DFT results

Q: What does DFT-r2SCAN give for a neutral vacancy on the Cl sublattice in cubic thallium manganese chloride (30-site supercell) (remark: doubtful)?
A: The computed widest gap in the density of states around E_F is 2.597 eV and the computed ε(lowest unoccupied) − ε(highest occupied) is 0.000 eV.

Q: What does DFT-HSE06 give for 8H-zinc sulphide?
A: The computed widest gap in the density of states around E_F is 3.311 eV and the computed ε(lowest unoccupied) − ε(highest occupied) is 3.311 eV.
Experimentally, ZnS (P63mc) has a band gap of 3.83 eV (8H).